First-principles data

bare Ir(111), surface Ir atom (bonded to 9 Ir, and to Ir of the adsorbate; level with the adsorbate-free surface's top heavy atom; one of 2 alike) beside intact adsorbed (1,3-cyclohexadiene)(methylcyclopentadienyl)iridium, coverage 0.98 per nm² by PBEsol ΔSCF on r2SCAN+rVV10 geometries (remark: its lab check passed, but had no case like this; partly dissociated, with a bond stretched by over 18%) → core-level Ir 4f7/2 binding energy (from the Fermi level, calibrated to one measured line) 60.42 eV, core-level Ir 4f7/2 binding-energy shift (relative to the substrate's own line) -0.38 eV